| Compound | System | Theory | Remark | Result |
|---|---|---|---|---|
| a-In₂O₃ | O atom (bonded to 4 In at 2.09 to 2.27 Å) (the higher in coupling of 2 such), defect-free, quenched sample 7 | HSE06 on r²SCAN geometries | such values missed their lab check; a learned potential made the glass | ¹⁷O C_Q 4.55 MHz |
| amorphous In-Ga oxide (In:Ga = 2:1) | O atom (bonded to 2 In and 2 Ga; 2.57 Å from the defect) at an O vacancy holding two H (charge 0; as two H on metals; the missing O was bonded to 4 In; nearest metals In at 2.2 Å, In at 2.2 Å, In at 2.3 Å, In at 2.4 Å and Ga at 3.7 Å) | HSE06 on r²SCAN geometries | such values missed their lab check; a learned potential made the glass | ¹⁷O C_Q 3.50 MHz |
| amorphous multicomponent oxide with In, Ga and Zn cations in a mole ratio of 2:1:3 | O atom (bonded to 1 In, 1 Ga and 2 Zn; 2.80 Å from the defect) at an O vacancy holding one H (charge +1; as H on metal; the missing O was bonded to 2 In and 2 Zn; nearest metals Zn at 2.0 Å, In at 2.3 Å, In at 2.3 Å, Zn at 3.0 Å and Zn at 3.1 Å) | r2SCAN | such values missed their lab check; a learned potential made the glass | ¹⁷O C_Q 2.65 MHz; quadrupole asymmetry parameter η 0.40 |
| non-crystalline In-Zn oxide of metal composition In:Zn = 2:1 | O atom (neighbours Zn at 1.92 Å (which has 4 O), In at 2.04 Å (5 O), In at 2.13 Å (6 O); 3.05 Å from the defect) at an O vacancy holding one H (charge -1; as H on metal; the missing O was bonded to 3 In and 1 Zn; nearest metals In at 1.8 Å, In at 2.3 Å, Zn at 2.7 Å, In at 3.7 Å and In at 3.8 Å) | HSE06 on r²SCAN geometries | such values missed their lab check; a learned potential made the glass; it may ionize in a larger cell; metals trap two of the electrons, and in HSE06 such forms are almost never as stable as charge +1 | ¹⁷O C_Q 3.69 MHz; quadrupole asymmetry parameter η 0.64 |
| amorphous multicomponent oxide with In, Ga and Zn cations in a mole ratio of 10:1:1 | O atom (of a hydroxyl; neighbours In at 2.14 Å (which has 6 O), In at 2.20 Å (5 O), In at 2.39 Å (6 O); H at 0.974 Å; 0.97 Å from the defect) at an O vacancy holding two H (charge +2; as one H on metal and a hydroxyl; the missing O was bonded to 2 In and 1 Ga; nearest metals Ga at 1.8 Å, In at 2.0 Å, In at 2.3 Å, In at 3.2 Å and In at 3.5 Å) | HSE06 on r²SCAN geometries | such values missed their lab check; a learned potential made the glass | ¹⁷O C_Q -6.05 MHz; quadrupole asymmetry parameter η 0.64 |
| amorphous multicomponent oxide with In, Ga and Zn cations in a mole ratio of 4:1:1 | O atom (bonded to 2 In and 1 Ga; 2.88 Å from the defect) at an O vacancy holding one H (charge +1; as H on metal; the missing O was bonded to 3 In and 1 Zn; nearest metals In at 2.2 Å, In at 2.3 Å, Zn at 2.5 Å, In at 2.6 Å and Ga at 3.3 Å) | r2SCAN | such values missed their lab check; a learned potential made the glass | ¹⁷O C_Q 3.38 MHz; quadrupole asymmetry parameter η 0.47 |
| a-InGaZnO₄ | O atom (bonded to 2 In, 1 Ga and 1 Zn; 3.88 Å from the defect) at an O vacancy with one H 2.2 Å away (charge -1; as H on metal; the missing O was bonded to 1 In, 1 Ga and 1 Zn; the metals nearest to the vacant site are In at 1.6 Å, Ga at 1.7 Å, Zn at 2.5 Å, Zn at 2.7 Å and Ga at 3.7 Å) | HSE06 on r²SCAN geometries | such values missed their lab check; a learned potential made the glass; metals trap two of the electrons, and in HSE06 such forms are almost never as stable as charge +1 | ¹⁷O C_Q -3.61 MHz |
| non-crystalline Ga-Zn oxide of metal composition Ga:Zn = 2:1 | O atom (bonded to 2 Ga and 1 Zn; 2.93 Å from the defect) at an O vacancy holding one H (charge -1; as H on metal; the missing O was bonded to 2 Ga and 2 Zn; nearest metals Ga at 1.6 Å, Ga at 2.1 Å, Zn at 2.4 Å, Zn at 3.3 Å and Zn at 3.4 Å) | HSE06 on r²SCAN geometries | such values missed their lab check; a learned potential made the glass; metals trap two of the electrons; includes a lasting rearrangement of the glass | ¹⁷O C_Q 5.68 MHz |
| amorphous multicomponent oxide with In, Ga and Zn cations in a mole ratio of 3:2:1 | O atom (bonded to 2 In, 1 Ga and 1 Zn; 3.50 Å from the defect) at an O vacancy (charge +2; the missing O was bonded to 1 In, 1 Ga and 1 Zn; nearest metals Ga at 2.2 Å, In at 2.5 Å, Zn at 2.6 Å, In at 3.1 Å and Ga at 3.5 Å) | r2SCAN | such values missed their lab check; a learned potential made the glass | ¹⁷O C_Q -2.76 MHz; quadrupole asymmetry parameter η 0.81 |
| amorphous In-Ga oxide (In:Ga = 3:1) | O atom (bonded to 2 In and 1 Ga; 3.95 Å from the defect) at an O vacancy (charge 0; the missing O was bonded to 3 In; nearest metals In at 1.6 Å, In at 1.8 Å, In at 2.3 Å, Ga at 3.6 Å and In at 3.8 Å) | HSE06 on r²SCAN geometries | such values missed their lab check; a learned potential made the glass | ¹⁷O C_Q 5.93 MHz |
| amorphous multicomponent oxide with In, Ga and Zn cations in a mole ratio of 3:1:1 | O atom (bonded to 4 In at 2.14 to 2.24 Å), defect-free, quenched sample 6 | r2SCAN | such values missed their lab check; a learned potential made the glass | ¹⁷O C_Q -1.73 MHz; quadrupole asymmetry parameter η 0.89 |
| amorphous multicomponent oxide with In, Ga and Zn cations in a mole ratio of 1:2:1 | O atom (bonded to 1 Ga and 2 Zn; 3.28 Å from the defect) at an O vacancy holding one H (charge +1; as H on metal; the missing O was bonded to 1 In and 2 Ga; nearest metals Ga at 1.7 Å, In at 2.7 Å, Ga at 2.9 Å, Ga at 3.0 Å and Zn at 3.1 Å) | r2SCAN | such values missed their lab check; a learned potential made the glass | ¹⁷O C_Q 5.22 MHz; quadrupole asymmetry parameter η 0.84 |